## cubic MgZnSi (magnesium zinc silicide) (F4̄3m)
PBEsol results
remark: doubtful
mixing energy relative to Mg₂Si and Zn₂Si in the Fm3̄m structure: -3.473 meV atom⁻¹